Computed values

When an O atom (bonded to 4 In; 3.71 Å from the defect) at interstitial H (charge +1; as a hydroxyl; nearest metals In at 2.3 Å, Ga at 2.4 Å, Ga at 2.7 Å, In at 3.0 Å and In at 3.2 Å) in amorphous In-Ga oxide (In:Ga = 2:1) is calculated with r2SCAN meta-GGA (remark: such values missed their lab check; a learned potential made the glass), the ¹⁷O quadrupole coupling constant (C_Q) is -3.07 MHz and the asymmetry parameter η of the electric field gradient tensor is 0.64.
When an O atom (bonded to 4 Zn; 3.19 Å from the defect) at an O vacancy (charge +2; the missing O was bonded to 4 Zn; nearest metals Zn at 2.3 Å, Zn at 2.4 Å, Zn at 2.6 Å, Zn at 3.3 Å and Zn at 3.4 Å) in non-crystalline Ga-Zn oxide of metal composition Ga:Zn = 1:5 is calculated with r2SCAN meta-GGA (remark: such values missed their lab check; a learned potential made the glass), the ¹⁷O quadrupole coupling constant (C_Q) is -3.36 MHz and the asymmetry parameter η of the electric field gradient tensor is 0.27.